Simulation summary

GGA-PBE gives lithium bismuthate (LiBiO₃) (R3̄c) a lowest optical phonon frequency at Γ (imaginary shown as negative) of -154.0 1/cm.
GGA-PBE gives HfV₃ (P4/mmm) a mean atomic volume of 15.7 Å^3/atom.